Formula & Space group & Case & Theory & Result & observed \\
\hline
Cs4WO5 & C2 & - & r2SCAN & ρ$_{calc}$ 5.58 g/cm3; cohesive energy E$_{c}$ 4.56 eV per atom & - \\
Ba$_{5}$Ca$_{3}$FNb$_{9}$O$_{26}$ & Cm, monoclinic & spin-restricted & r2SCAN & ρ$_{calc}$ 5.70 g/cm3; cohesive energy E$_{c}$ 6.49 eV per atom; electronic density of states at the Fermi level N(E$_{F}$) 0.127 per eV per atom & - \\
PbScBr4F & C2/m & - & r2SCAN+rVV10 & ΔE$_{f}$ -2.0 eV per atom & - \\
laitakarite (Bi$_{4}$Se$_{3}$) & R-3m, rhombohedral & - & optB86b-vdW & magnetization M 0.0 Bohr magnetons per atom & - \\
LiNaO & P2$_{1}$3, cubic & - & HSE06 & calculated bandgap energy 4.2 eV & - \\
CsCl-type SmZn & - & - & r2SCAN & ΔE$_{f}$ -0.4 eV per atom & - \\
Pt$_{8}$Ti & I4/mmm, tetragonal & - & r2SCAN & magnetization M 0.0 Bohr magnetons per atom & - \\
CoGaLa$_{2}$Ni & Imm2, orthorhombic & - & r2SCAN & ρ$_{calc}$ 7.42 g/cm3; cohesive energy E$_{c}$ 4.32 eV per atom; electronic density of states at the Fermi level N(E$_{F}$) 0.698 per eV per atom & - \\
C$_{3}$GaN$_{6}$Sc & P-6c2, hexagonal & - & r2SCAN & ρ$_{calc}$ 2.87 g/cm3; signed distance to the hull of all other phases (positive above) 163 meV/atom; cohesive energy E$_{c}$ 5.70 eV per atom & - \\
Sb$_{2}$O$_{3}$ (antimony sesquioxide) & P-3c1, trigonal & - & r2SCAN+rVV10 & ρ$_{calc}$ 4.40 g/cm3; cohesive energy E$_{c}$ 4.13 eV per atom & Sb2O3 (orthorhombic (valentinite), Pccn): density 5.67 g/cm³ (298 K); Sb2O3 (phase not stated): cohesive energy 4.14 eV per atom (heats of formation) \\
I$_{2}$O$_{5}$ (iodic anhydride) & Cm, monoclinic & - & r2SCAN & magnetization M 0.0 Bohr magnetons per atom & - \\
orthorhombic perovskite lanthanum indium oxide & - & - & r2SCAN & ΔE$_{f}$ -2.8 eV per atom & - \\
HgIn$_{2}$Se$_{4}$ (mercury indium selenide) & Pc, monoclinic & - & r2SCAN+rVV10, averaged at 300 K & ⟨m$_{h}$*⟩ 1.24 m0 & - \\
CsO$_{2}$RbSn & P2$_{1}$/m, monoclinic & - & r2SCAN+rVV10 & volume per atom 26 Å³ per atom & - \\
zircon-type YAsO4 & I41/amd & - & HSE06 & calculated direct band gap 6.11 eV & - \\
AlGaK & P4/nmm, tetragonal & - & PBEsol & square-wire resistivity ρ (w = 8 nm, T = 300 K) 47.8 μΩ-cm & - \\